Crystal	Symmetry	System	Functional	Remark	Result
GaN(101̄0) passivated by one NH₂ on each outermost Ga and one H on each outermost N, after replacing 6.1 NH₂ per nm² by F	-	reaction NH2(surface) + 1/2 F2(g) → F(surface) + 1/2 N2(g) + H2(g), 0.99 nm² cell	RPBE//r2SCAN+rVV10	not checked against measurements	cumulative average reaction energy up to this coverage, starting from zero -2.73 eV
(101) surface of α-cristobalite SiO₂ with 4.9 Q³ silanols/nm²	-	band of the Si-O stretch of O bonded to Ru and Si (mixed with the bend of OH bonded to Ru and Si; one mode per cell) at the reacting site after the step O-Ru(EtCp)* + N2H4 → O-Ru(NHNH2)* + EtCpH (earlier: Ru(EtCp)(dmpd) binds at O-H and loses dmpd as Hdmpd; dmpd = 2,4-dimethylpentadienyl), 1.6 nm² cell	r2SCAN+rVV10	the product may have lower forms	d_avg of the bonds involved in the stretching mode 1.585 Å; Cartesian force constant of the bonded pair projected onto the bond axis 31.1 eV/Å²; share of the assigned vibration in the band 55 %
amorphous HfO₂ with 6.7 F atoms/nm²	-	surface Hf atom (bonded to 5 O and F, and to F of the adsorbate; 3.3 Å below the adsorbate-free surface's top heavy atom) beside intact adsorbed SiF4, coverage 0.84 per nm²	HSE06 ΔSCF on r2SCAN+rVV10 geometries	its lab check passed, but had no case like this; one small patch, and a learned potential made the glass; the surface is metastable, as it has a lower form; a bond of the surface opens; less sure for a transition metal in a compound	Hf 4f7/2 binding energy shift relative to the substrate peak 0.65 eV
monoclinic ZrO2	P21/c	Nb on Zr's site next to Sr on Zr's site, charge -2, spin 1/2, about C1 symmetry, nucleus: O with 3 Zr at 2.07 to 2.34 Å and 1 Nb at 2.29 Å, 2.29 Å from the atom with the most spin	r2SCAN on HSE06 geometries	the sign means little, as η is near 1	e²qQ/h for ¹⁷O -1.19 MHz
gaseous CoCp(CO)(thf)⁻	-	in loosely held pieces, anion of: carbonyl(cyclopentadienyl)(tetrahydrofuran)cobalt	ωB97M-V//ωB97X-D3(BJ)	spin-contaminated	2S+1 (ground state) 2
diamond cubic Si	Fd-3m	Zn on Si's site next to interstitial Li, charge 0, spin 1/2, about C1 symmetry, nucleus: Li with 1 Zn at 2.38 Å and 9 Si at 2.49 to 2.84 Å, part of the defect, 2.68 Å from the atom with the most spin	DD-PBE0 on HSE06 geometries	probably depends on the cell's size	⁷Li Fermi contact coupling A_iso -1.27 MHz; ⁷Li dipolar hyperfine coupling T (A∥ = a_iso + 2T) -0.40 MHz; quadrupole coupling constant χ(⁷Li) 0.06 MHz; net spin within the atom's Voronoi cell 0.012 electrons
rutile SnO2	P42/mnm	Ag on Sn's site, charge 0, spin 1/2, about C2h symmetry, nucleus: Ag with 6 O at 2.02 to 2.17 Å, part of the defect and with the most spin	DD-PBE0 on HSE06 geometries	transition-metal guests' couplings missed their lab check; the orbital term is left out, and may be large	axial component b of the ¹⁰⁷Ag hyperfine tensor (A∥ = A_iso + 2b) -24.3 MHz
bare W(110)	-	Cl atom (bonded to Al) of intact adsorbed AlCl3, coverage 0.88 per nm²	RPBE ΔSCF on r2SCAN+rVV10 geometries	not checked against measurements; at best metastable, as a reacted form is lower; a charge-transfer final state, so the main line may lie higher	ΔBE(Cl 2p3/2) vs. Cl bonded to Al in AlCl₃(g) (adsorbate-free surface work function Φ added) -3.07 eV
cubic BN	-	Ni-on-B substitution (NiB), charge 0, spin 3/2, about Td symmetry, nucleus: Ni with 4 N at 1.79 Å, part of the defect and with the most spin	PBEsol on HSE06 geometries	transition-metal guests' couplings missed their lab check; the orbital term is left out, and may be large	b(⁶¹Ni) (A∥ = a_iso + 2b) 0.00 MHz
the second intermediate in the aqueous cleavage of the Si-H bond of Si-H at a corner of a ten-atom cage cut from silicon and capped with H, as on a (111) face (a cluster model of silicon) by NH2O⁻	-	3 further explicit waters, etchant at 1 mol/L, associative path; at this point: with the bond broken and a new group on the center	ωB97M-V/SMD//B3LYP-D4	-	IAO charge on the central Si atom 0.49 e; net atomic charge of the leaving H from IAO population analysis -0.60 e; Wiberg bond index of the newly formed Si–O bond 0.70
aqueous oxidation of the Si-Sb bond of SiF3-SbH2 (a cluster model of antimony-doped silicon) by H2O2	-	3 further explicit waters, etchant at 1 mol/L, multistep oxidation	ωB97M-V/SMD//B3LYP-D4	this method missed its lab check	Gibbs free energy of association of the separated reactants into the reactant complex at 25 °C 29.9 kJ/mol; G(TS1) − G(separated reactants) for Si–O bond formation with H transfer at 25 °C 38.0 kJ/mol; relative Gibbs energy of the intermediate adduct (25 °C, separated reactants taken as zero) 33.9 kJ/mol; Gibbs energy at 25 °C of the 2nd TS (forming bond Sb–O, breaking bonds Si–Sb and O–O, one hydrogen transfer) minus that of the separated reactants 60.1 kJ/mol; product-complex free energy at 25 °C, referenced to the free reactants -420.4 kJ/mol
NbN	Fm3̄m, cubic	under a constant hydrostatic pressure of 4 GPa, in tension along [111], other stresses relaxed, stress and strain counted from the hydrostatic state	r2SCAN	in r2SCAN the structure is unstable, or nearly so, even before it's strained	Nb-N bond length (most elongated bond of this type) under a tensile strain of 57.5% 2.572 Å; Nb-N bond length (most elongated bond of this type) under a tensile strain of 60% 2.595 Å
association complex formed by VCl₄ and Al(C₂H₅)₃ in the gas phase before they exchange ligands to yield V(C₂H₅)Cl₃ and Al(C₂H₅)₂Cl	-	doublet	ωB97M-V//ωB97X-D3(BJ)	not checked against measurements	relative enthalpy ΔH at 298 K (isolated reactants taken as zero) -28.8 kJ/mol
a-InGaZnO (In:Ga:Zn = 1:4:1)	-	Zn atom (bonded to 4 O; 3.21 Å from the defect) at interstitial H (charge -1; as H on metal; nearest metals Ga at 1.8 Å, In at 1.9 Å, Ga at 2.8 Å, Ga at 3.0 Å and Zn at 3.2 Å)	r2SCAN	not checked against measurements; a learned potential made the glass; usually not the lowest form at this charge; without the cell's charged background, about 0.2 eV higher per unit of positive charge; with the core hole its sign may differ	Zn 1s binding energy shift in the initial-state approximation, relative to the Zn mean in the pristine film -0.04 eV; defect-induced initial-state shift in the Zn 1s binding energy of the same atom -0.29 eV
non-crystalline Ga₂O₃	-	Ga atom (neighbours O at 1.80, 1.82, 1.83 and 1.85 Å; nearest metal Ga at 3.00 Å; 4.55 Å from the defect) at an O vacancy holding one H (charge 0; as H on metal; the missing O was bonded to 3 Ga; nearest metals Ga at 1.6 Å, Ga at 1.8 Å, Ga at 2.3 Å, Ga at 3.3 Å and Ga at 3.7 Å)	HSE06 on r2SCAN geometries	not checked against measurements; a learned potential made the glass; this method's Ga and In couplings were 30 to 70% too small in two measured radicals; the isotropic part lacks core polarization; this form is never the stable one in HSE06	A_iso(⁶⁹Ga) 94.0 MHz; smallest-magnitude ⁶⁹Ga A-tensor principal value 90.0 MHz; ⁶⁹Ga hyperfine principal value (intermediate in magnitude) 90.0 MHz; principal value of A(⁶⁹Ga) with the largest magnitude 101 MHz
ZrSiO₄	I4₁/amd, tetragonal	interstitial As (Asᵢ), with the pure elements as reservoirs	HSE06	a lower state may be missing; an unsure finite-size correction; not checked against measurements	defect formation energy at the valence band maximum (q = +5) -6.95 eV
SiMe3(NHSiMe3) adsorbed on bare hexagonal La2O3(0001)	-	coverage 0.83 per nm², intact	rev-vdW-DF2//r2SCAN+rVV10	not checked against measurements	E_slab+ads − E_slab − E_ads,free -0.66 eV
4H-SiC	-	Ti–F complex (TiSi–FC), 4H polytype, charge 0, spin 1/2, on the hexagonal site of Si and the quasi-cubic site of C, about Cs symmetry, nucleus: F with 1 Si at 1.62 Å and 1 Ti at 2.02 Å, part of the defect, 2.02 Å from the atom with the most spin	r2SCAN on HSE06 geometries	-	net spin within the atom's Voronoi cell 0.060 electrons
Ru(C2H5)Cp(CO)2 adsorbed on Ru(0001) precovered with 10.1 O per nm²	-	1.59 nm² cell	rev-vdW-DF2	-	net QTAIM charge on the adsorbate -0.15 e
short-circuited W(110)/HfO₂(001)/W(110) capacitor with a polar Pca2_1 film	-	8 cation planes thick, bcc W strained to fit the film, abrupt single-domain model, polarization counted from cubic fluorite, with 1/2 O added and 1/2 H added for each outermost cation at its top interface, polarized toward the top interface	TASK on r2SCAN+rVV10 geometries	not checked against measurements	top-interface CBO shift from the stoichiometric-interface value -0.31 eV
a-InGaZnO (In:Ga:Zn = 2:1:2)	-	O atom (bonded to 3 In and 1 Zn; 3.76 Å from the defect) at interstitial H (charge -1; as a hydroxyl; nearest metals In at 2.6 Å, In at 2.7 Å, Ga at 2.7 Å, In at 2.8 Å and In at 3.0 Å)	r2SCAN	not checked against measurements; a learned potential made the glass; it may ionize in a larger cell; metals trap two of the electrons, and in HSE06 such forms are almost never as stable as charge +1; includes a lasting rearrangement of the glass; without the cell's charged background, about 0.2 eV higher per unit of positive charge; with the core hole its sign may differ	O 1s binding energy shift in the initial-state approximation, relative to the O mean in the pristine film -0.03 eV; defect-induced initial-state shift in the O 1s binding energy of the same atom 0.12 eV
a shorted capacitor of polar (Pca21) Hf0.5Zr0.5O2 (001) between Ti-ended TiN(111) electrodes	-	8 cation planes thick, ordered alloy, rock-salt TiN strained to fit the film, abrupt single-domain model, polarization counted from cubic fluorite, with Nb in place of all the outermost cations and 1/2 O added for each outermost cation at its top interface, at the bottom electrode	PBEsol on r2SCAN+rVV10 geometries	the same calculation in r2SCAN+rVV10 missed its lab check; includes any change in the interface's bonding	switching-induced shift of the electron injection barrier (P away from minus toward the electrode) 0.55 eV
GaAs	-	Si–C complex (SiGa–CAs), charge 0, C3v symmetry	r2SCAN	-	d(C–Si) at the defect (64-atom host supercell, 1 k-point) 1.915 Å; net spin magnetic moment 0 μB
TiO₂ (anatase, 16 f.u. cell, 1 S in place of O)	-	stress-free, space group P1, the ideal anatase cell's axes a ≤ b, single domain at 0 K and fixed strain	PBEsol	the same calculation in r2SCAN+rVV10 missed its lab check; functionals give different space groups; the cell is polar, so this may be a frozen ferroelectric's response	directionally averaged static relative permittivity εr 55.2; static κ along the a axis 52.5; εb(0) 81.0; static permittivity εc 32.2